cubic LaYGaZn (space group F-43m, cubic)
functional: PBEsol
elastic Debye temperature: 264.7 K